compound	symmetry	system	method	remark	vertical emission energy if radiative (electron capture at charge -2) [eV]
monoclinic HfO2	P21/c	Na on Hf's site, net spin 1 μB at charge -2 and 0 μB at charge -3	DFT (r2SCAN)	one charge is never the lowest (negative U); such energies were too low in their lab check	2.46